First-principles data

MnFePdNi₅ (#71), +2.4% biaxial strain in the (010) plane by DFT-PBEsol => mean atomic volume 12 A^3/atom
HfTa2NbN4 (P-6m2) by DFT-PBEsol => mean atomic volume 11 A^3/atom